First-principles data

PBE gives GeSiCSn (P3m1) a lattice parameter a of 3.766 angstrom, a lattice parameter c of 12.40 angstrom, a ρ_calc of 5.046 g/cm3, a mean distance to the closest neighbouring atom of 2.196 angstrom and a mean bond length at the Ge site for 3-fold coordination of 2.353 angstrom.